Simulation summary

Formula & Symmetry & Case & Method & Surface energy per unit area [J/m2] \\
\hline
(01-13) ScAl4Ti5N10 surface & P3m1, no. 156 & - & DFT-r2SCAN & 2.0 \\
(0001) LiCd2 surface & P6_222, no. 180 & - & DFT-r2SCAN & 0.4 \\
(114) Ga2Al2Sb3As surface & P-4m2, no. 115 & - & DFT-r2SCAN & 0.6 \\
(110) Rb2AsTe2 surface & C2/m, no. 12 & - & DFT-r2SCAN & 0.1 \\
KAu4Ga6 & I4/mmm & (105) surface & DFT-r2SCAN & 0.6 \\
(110) rutile iron dioxide surface & - & - & DFT-r2SCAN & 0.5 \\
(01-15) HfGeS3 surface & R3c, no. 161 & - & r2SCAN+rVV10 & 0.6 \\
(10-12) ThBeSi surface & P6_3/mmc, no. 194 & - & DFT-r2SCAN & 1.6 \\
(11-20) Bi2TeS2 surface & R3m, no. 160 & - & DFT-r2SCAN & 0.4 \\
(211) tantalum heminitride surface & P4_2/mnm, no. 136 & - & DFT-r2SCAN & 2.5 \\
(100) HfTiN2 surface & I4_1/amd, no. 141 & - & DFT-r2SCAN & 1.5 \\
K2Hf3O6(O2) & Cmcm & (010) surface & DFT-r2SCAN & 0.2 \\